Calculated properties

At the DFT-r2SCAN level, Ta at the Rh(111)/TiN(111) coincidence interface with Ti-terminated TiN (on the most strongly compressed Rh site, 1.00 nm²/solute, 16:13 matched surface cells, rotated 13.9°, TiN strained by -0.4%/-0.4%) (remark: not checked against measurements; an idealized interface, with no sites tried inside the TiN) shows a segregation energy from a substitutional site in bulk Rh (negative if bound) of 0.36 eV. At the RPBE level, Mg solute at the Σ9(221)[1$\bar{1}$0] STGB in fcc Rh (solute coverage of one atom per 0.87 nm²) (remark: the same calculation in r2SCAN missed its lab check) shows a segregation energy from a substitutional site in bulk Rh (negative if bound) (most stable site) of -0.16 eV. At the DFT-r2SCAN level, indium at the coincidence-lattice interface of rhodium (111) with the oxygen-terminated (0001) face of α-quartz SiO$_2$ (solute substitution for Rh at a distance of 1.0 Å from the interface plane, one solute per 0.81 nm², 13:4 surface-cell coincidence, 13.9° rotation, strain on SiO$_2$ -1.5% and -1.5%) (remark: not checked against measurements; an idealized interface, with no sites tried inside the SiO2) shows a segregation energy from a substitutional site in bulk Rh (negative if bound) of -0.81 eV. According to DFT-r2SCAN, interfacial Cu at coincident Rh(111)/Ti(0001) (one solute atom per 1.00 nm², with Ti strained 1.6% and 1.6% to fit a 16:13 surface-cell match at 13.9° rotation) (remark: not checked against measurements; an idealized interface, with no sites tried inside the Ti; a lower structure may exist) has a segregation energy from a substitutional site in bulk Rh (negative if bound) (most stable site) of -0.23 eV.